Calculated properties

According to PBEsol on r2SCAN+rVV10 geometries, a tetragonal KNbO3(001) thin film (space group P4mm) with iridium (001) top and bottom electrodes shorted together (16 cation planes from NbO2 at the bottom to KO at the top, Ir (fcc) strained to the film's in-plane cell, sharp-interface monodomain model, P directed bottom to top after flipping spontaneously) (remark: the same calculation in HSE06 missed its lab check; sensitive to the k-mesh; a band edge is near the Fermi level in r2SCAN+rVV10, so carriers may spill into the film) has an n-type SBH (polarization away from the interface) of 0.11 eV, an n-type SBH (polarization into the interface) of -0.16 eV, a hole Schottky barrier height with polarization pointing away from the interface of 1.44 eV and a hole Schottky barrier height with polarization pointing toward the interface of 1.71 eV. According to LAK on r2SCAN geometries, an O atom (bonded to 3 In and 1 Zn; 3.86 Å from the defect) at an O vacancy (charge 0; the missing O was bonded to 2 In, 1 Ga and 1 Zn; nearest metals In at 1.7 Å, In at 1.9 Å, Zn at 2.6 Å, Ga at 3.2 Å and Ga at 3.3 Å) in amorphous In-Ga-Zn oxide (In:Ga:Zn = 5:1:3) (remark: such values missed their lab check; a learned potential made the glass; the sign means little, as η is near 1) has a C_Q (e²qQ/h) of ¹⁷O of -3.14 MHz. According to binary-encounter-Bethe (BEB) theory on Hartree-Fock orbitals with an ωB97M-V threshold, gaseous SiH3(dmae) (name: (2-dimethylaminoethoxy)silane) (remark: this method missed its lab check) has a maximum of the total ionization cross section σ_ion(E) for electron collisions of 17.7 Å². At the DFT-HSE06 level, Co incorporated on the Si sublattice in sinoite (disilicon dinitride oxide) (charge +1, spin 3, about C1 symmetry, nucleus: N with 2 Si at 1.75 to 1.76 Å and 1 Co at 1.90 Å, 1.9 Å from the atom with the most spin) shows a nitrogen-14 hyperfine interaction tensor eigenvalue closest to zero of 3.17 MHz, an intermediate-magnitude principal value of the ¹⁴N hyperfine tensor of 6.93 MHz, a largest-magnitude principal component of the nitrogen-14 hyperfine interaction of 19.4 MHz and a core-polarization correction to the ¹⁴N Fermi-contact hyperfine coupling of -6.42 MHz. At the rev-vdW-DF2 level, the band of the C-C stretch of CH3 bonded to C (mixed with the rock of CH3 bonded to C; the higher in wavenumber of 2 such; 3 modes per cell) at the reacting site after the step Si-H* + Hf(NEtMe)4 → Si-Hf(NEtMe)3* + HNEtMe on (2×1)-reconstructed Si0.5Ge0.5(100) surface with each dimer atom capped by a single H (in-plane cell area of 1.2 nm²) (remark: one random arrangement of the alloy; the product may have lower forms) shows a mean bond length ⟨r⟩ of the stretching bonds of 1.530 Å. At the rev-vdW-DF2//r2SCAN+rVV10 level, the reaction O-B(OiPr)2* + H2O → O-B(OH)(OiPr)* + iPrOH (co-reactant's ligand exchange; following O-H* + B(OiPr)3 → O-B(OiPr)2* + iPrOH; the grafted B is bonded to one O of the surface) on α-cristobalite SiO2(101) with 4.9 single silanols per nm² (1.63 nm² cell) (remark: r2SCAN+rVV10 missed its lab check on barriers) shows a transition-state energy above the adsorbed reactants of 0.68 eV, a TS energy relative to isolated reactants of 0.09 eV, a reverse barrier from the adsorbed products of 0.43 eV and an effective activation barrier E_eff (maximum height of any state above any preceding state, desorption included) of 1.15 eV. At the DD-PBE0 on HSE06 geometries level, F on O's site next to Y on Zr's site in monoclinic ZrO2 (space group P21/c) (charge -1, spin 1/2, on the O site with 3 Zr at a mean 2.09 Å, about C1 symmetry, nucleus: Zr with 7 O at 2.05 to 2.30 Å, 3.31 Å from the atom with the most spin) (remark: not checked against measurements) shows an e²qQ/h (⁹¹Zr) of -21.3 MHz. At the r2SCAN+rVV10 level, the band of the bend of OH bonded to three Zn (the lower in wavenumber of 2 such; one mode per cell) at the reacting site before the step O-H* + HfCl4 → O-HfCl3* + HCl on hydroxylated wurtzite ZnO(0001) (5.6 bridging OH/nm²) (in-plane cell area of 1.1 nm²) (remark: not checked against measurements; the slab has an unscreened polarization field; less sure, as it couples to atoms that were held) shows an absolute IR intensity A per cell (E-field perpendicular to the surface) of 0.0 km/mol. At the r2SCAN+rVV10 level, wurtzite BeO alloyed with Zn at 33.3% of the cation sites (σ = 0, Be32Zn16O48 SQS (one configuration), homogeneous P reversal, wurtzite → h-BN-like → inverted wurtzite) (remark: this method missed its lab check; real films switch at far lower fields) shows an Ec (intrinsic, max. path slope, forward) of 36.9 MV/cm and a backward-switching intrinsic Ec, from the steepest gradient of the energy–polarization path of 37.0 MV/cm. According to PBEsol on rescaled r2SCAN geometries, F bound to the C vacancy in tungsten carbide (space group P-6m2, No. 187) (F coordinated by 6 W and 8 C) (remark: not checked against measurements) has a binding energy of interstitial fluorine to the vacancy excluding ZPE (positive for attraction) of 4.48 eV and a F–vacancy binding energy (relative to interstitial F, positive for attraction, with r2SCAN ZPE correction) of 4.54 eV. At the one-shot HSE06 on r2SCAN+rVV10 orbitals and geometries level, a freestanding Hf0.5Zr0.5O2 membrane with (010) faces and 6 cation layers, derived from the antipolar orthorhombic Pbca polymorph (cations ordered in alternating Hf and Zr planes, 5 H2O added to each face of the 51 Å² surface cell, Miller indices for a 10.0 × 5.2 × 5.1 Å cell) (remark: the same calculation in r2SCAN+rVV10 missed its lab check; the bare film is only metastable) shows a mean H2O uptake energy per molecule, relative to the adsorbate-free film (negative if downhill) of -1.132 eV. According to r2SCAN ΔSCF on r2SCAN+rVV10 geometries, an N atom (in C8H20N2OTa; bonded to C and Ta, and to Hf of the surface) of the adsorbed product of the step O-Ta(NtBu)(NEt2)2* + H2O → O-Ta(NtBu)(NEt2)(OH)* + HNEt2 (earlier: Ta(NtBu)(NEt2)3 binds at O-H and loses NEt2 as HNEt2) on monoclinic HfO2(-111) hydroxylated to 2.3 bridged and 2.3 terminal OH groups/nm² (at a coverage of 0.76/nm²) (remark: not checked against measurements; the product may have lower forms) has a core-level N 1s binding-energy shift (relative to N bonded to C and Ta in gaseous Ta(NtBu)(NEt2)3) of -0.07 eV, an initial-state part of the N 1s shift (relative to N bonded to C and Ta in gaseous Ta(NtBu)(NEt2)3) of 0.91 eV and a final-state (screening) part of the N 1s shift (relative to N bonded to C and Ta in gaseous Ta(NtBu)(NEt2)3) of -0.98 eV.